Simulation summary

At the r2SCAN+U level, CaNi₄O₈ in P2₁/m shows a volume per atom of 10 A^3/atom.
According to r2SCAN, Sc₂TeS in R3m has a shear elastic modulus of 55 GPa and a modulus of elasticity of 137 GPa.
At the HSE06 level, Hf₂Os₄SnGe in R3̄m shows a computed minimum direct band gap of 0.45 eV and a computed band gap with SOC of 0.34 eV.
At the r2SCAN level, BaPb3Fe2Nb2O12 in P42nm shows a net magnetization of 0.0 μ_B/atom.